Q: What does r2SCANh give for ordered Ac2NOBr0.5Cl0.5 [C222] (remark: doubtful: it includes the strain energy of another functional's geometry)?
A: The ΔE_mix vs. I-4m2 Ac2NOBr and I-4m2 Ac2NOCl is 1.276 meV atom⁻¹.